[optB88-vdW//r2SCAN+rVV10] Cu2O(100) with 5.6 bridging OH per nm² (a model of copper's native oxide), carrying the product of Ru(cymene)(chd) → C16H21Ru* + H* (by C-H scission, and then H2O leaves to the gas, taking the surface's OH with it), H2 adsorbed, supercell area of 1.43 nm² (remark: not checked against measurements; the precursor's own reaction is doubtful): adsorption energy of the intact molecule, negative when bound = -0.13 eV